{"formula": "α-Rb2Te", "sg": "Pnma", "xc": "r2SCAN+rVV10", "elastic modulus c11 [GPa]": 13.2, "elastic modulus c12 [GPa]": 10.3, "elastic modulus c13 [GPa]": 9.5, "elastic modulus c22 [GPa]": 22.8, "elastic modulus c23 [GPa]": 12.6, "elastic modulus c33 [GPa]": 27.0}
{"formula": "C₁₂H₁₃NO₃RuSi", "sg": "#2", "xc": "r2SCAN + SOC", "SOC-induced valence-band spin splitting [meV]": 0.00, "k-linear spin-splitting coefficient of the valence band [eV Å]": 0.00, "spin-orbit-induced spin splitting in the conduction band [meV]": 0.00, "SOC-induced spin-splitting parameter α (conduction band) [eV Å]": 0.00}
{"formula": "Co₂Cr₃O₁₂", "sg": "#60", "xc": "r2SCAN+U shifted to the HSE06 gap", "calculated absorption onset energy minus bandgap [eV]": 0.22, "absorption threshold for vertical transitions at α = 10 μm⁻¹ [eV]": 2.66, "coefficient of direct absorption for 589 nm light [per μm]": 0.00, "theoretical maximum power conversion efficiency of a 0.5 μm thick solar cell from direct absorption [%]": 13.0}
{"formula": "HfCuZn", "sg": "#187", "xc": "r²SCAN", "shortest Cu–Zn bond length [Å]": 2.46, "shortest Hf–Zn bond length [Å]": 2.88}